Simulation summary

| formula | space group | case | functional | result |
|---|---|---|---|---|
| platinum copper germanide (Pt<sub>3</sub>Cu<sub>2</sub>Ge) | Cmmm | - | DFT (LDA) | density of states N(E) averaged over approximately E<sub>F</sub> ± 0.2 eV 0.309 states/eV per atom |
| Al<sub>2</sub>Co<sub>3</sub>Ge | P4/mmm | - | PBEsol+SOC | density of states N(E) averaged over approximately E<sub>F</sub> ± 0.2 eV 0.491 states/eV per atom; max. atomic spin moment m<sub>s</sub> 0.542 μB; largest single-atom μ<sub>orb</sub> (magnitude) 0.020 μB |
| RhCu3 | I4/mmm | - | DFT (r2SCAN) | density of states N(E) averaged over approximately E<sub>F</sub> ± 0.2 eV 0.598 states/eV per atom; average Fermi velocity 2.305 10⁵ m/s; directionally averaged resistivity–mean free path product 27.44 10⁻¹⁶ Ω m²; ρλ perpendicular to the c-axis 24.24 10⁻¹⁶ Ω m²; (ρλ)_c 37.27 10⁻¹⁶ Ω m² |
| Ca2PtB | R3m | - | DFT (r2SCAN) | density of states N(E) averaged over approximately E<sub>F</sub> ± 0.2 eV 0.769 states/eV per atom; ħω_p (directional average) 5.111 eV; intraband plasma frequency ω<sub>p</sub> (E ∥ ab) 5.943 eV; intraband plasma frequency ω<sub>p</sub> (E ∥ c) 2.779 eV; directionally averaged resistivity–mean free path product 12.20 10⁻¹⁶ Ω m²; ρλ perpendicular to the c-axis 9.291 10⁻¹⁶ Ω m² |
| Ti-In compound Ti<sub>2</sub>In | Cmcm | (001) in-plane biaxial strain of -2.25% | HSEsol | density of states N(E) averaged over approximately E<sub>F</sub> ± 0.2 eV 0.457 states/eV per atom; strain energy 17.87 meV atom⁻¹; mean in-plane stress (negative in compression) -7.577 GPa |
| ordered Hg<sub>0.5</sub>Zn<sub>0.5</sub>PbTe<sub>2</sub> | C2/m | with the lattice vectors of HgSn<sub>2</sub>ZnTe<sub>4</sub> | DFT (r2SCAN) | density of states N(E) averaged over approximately E<sub>F</sub> ± 0.2 eV 0.263 states/eV per atom |
| ordered SrMg<sub>0.5</sub>Zn<sub>0.5</sub> | P4/mmm | [100]–[001] shear strain: +3.38% | DFT (r2SCAN) | density of states N(E) averaged over approximately E<sub>F</sub> ± 0.2 eV 0.753 states/eV per atom; average Fermi velocity 4.479 10⁵ m/s; strain energy 2.754 meV atom⁻¹; shear stress 0.774 GPa |
| CuGe<sub>2</sub>Te<sub>3</sub> | Imm2 | - | DFT-PBEsol | density of states N(E) averaged over approximately E<sub>F</sub> ± 0.2 eV 0.379 states/eV per atom |
| cadmium germanide (Cd<sub>2</sub>Ge) | Fm-3m | - | hybrid DFT (HSE06) | density of states N(E) averaged over approximately E<sub>F</sub> ± 0.2 eV 0.188 states/eV per atom; average Fermi velocity 9.985 10⁵ m/s; shear modulus (VRH average) 17.53 GPa; VRH-averaged elastic modulus E 47.28 GPa; stiffness matrix element C11 71.97 GPa; stiffness matrix element C12 42.01 GPa |
| Co-Ga-Al compound CoGa<sub>2</sub>Al<sub>6</sub> | P-62m | - | DFT-PBEsol | density of states N(E) averaged over approximately E<sub>F</sub> ± 0.2 eV 0.265 states/eV per atom; shear modulus (VRH average) 47.54 GPa; VRH-averaged elastic modulus E 121.1 GPa; stiffness matrix element C11 175.7 GPa; stiffness matrix element C12 53.02 GPa; stiffness matrix element C13 62.82 GPa |
| TiNiSi4 | P4/mmm | +0.8% biaxial strain in the (100) plane | WC | density of states N(E) averaged over approximately E<sub>F</sub> ± 0.2 eV 0.367 states/eV per atom |
| palladium platinum antimonide (PdPt<sub>2</sub>Sb<sub>2</sub>) | R-3m | -1% strain applied along the [1-100] axis | hybrid DFT (HSE06) | density of states N(E) averaged over approximately E<sub>F</sub> ± 0.2 eV 0.323 states/eV per atom; strain energy 0.393 meV atom⁻¹; uniaxial stress (+ tensile, − compressive) -0.682 GPa |